- wurtzite gallium(III) nitride, beryllium at an interstitial site paired with an iron-on-gallium substitution, charge 0, Cs symmetry, local vibrational mode: the 2nd highest of 4 found about its light atoms: PBEsol at r2SCAN's lattice (remark: may lie within the host's longitudinal optical band) ω_harm 754 cm⁻¹
- TiC in Fm-3m, Rh migration by the vacancy mechanism, on Ti's site, paired with a vacancy of Ti: r²SCAN Bader charge on Rh at the saddle point 0.26 e, magnetic moment of Rh at the transition state 0 μB, saddle-point relaxation volume 5.0 Å^3, closest Rh-C contact in the saddle-point configuration 2.08 Å